DFT results

α-cristobalite SiO₂(101) slab terminated by 4.9 single Si–OH groups per nm² of surface, etch step (*NH)2(*O)SiF + H(g) → (*NH)2SiHF + *O• (H• breaking the Si-O back bond, from the Si side; NH in place of two of the site's O neighbours), 1.63 nm² cell by r²SCAN+rVV10 -> calculated pre-reaction bandgap of the thin slab with surface states 5.85 eV, calculated thin-slab energy gap with the products still on the surface, taking surface states into account 1.41 eV
clean alpha-Al₂O₃ (11̄02), etch step *OH + *OH → *O + H2O(g) (H2O forming from OH and a neighbouring OH; once the site has reacted with 2 HF), 1.22 nm² cell by HSE06-D3(BJ)//r²SCAN+rVV10 (remark: the initial surface may have a lower form) -> calculated pre-reaction bandgap of the thin slab with surface states 5.72 eV, position of the slab's highest filled level prior to reaction, with the vacuum level set to zero -7.87 eV, position of the slab's lowest empty level prior to reaction, with the vacuum level set to zero -2.16 eV
hydrogen-terminated silicon (110) with one Si-H bond per top-layer atom, etch step (*Si)(*SiH)2SiH + H2O2(g) → (*Si)(*SiH)SiH(OH) + *SiH(OH) (H2O2 breaking the Si-Si chain bond), 1.25 nm² cell by HSE06-D3(BJ)//r²SCAN+rVV10 (remark: its k-points omit Γ, so the gap may be too wide) -> calculated pre-reaction bandgap of the thin slab with surface states 2.51 eV, position of the slab's highest filled level prior to reaction, with the vacuum level set to zero -5.55 eV, position of the slab's lowest empty level prior to reaction, with the vacuum level set to zero -3.04 eV, calculated thin-slab band gap including surface states after the reaction step and removal of any gaseous product 2.48 eV, top of the slab's occupied states relative to vacuum at the end of the step, with any evolved gas removed -5.53 eV, lowest unoccupied orbital energy ε_LUMO of the slab relative to E_vac (post-step, any volatile product removed) -3.05 eV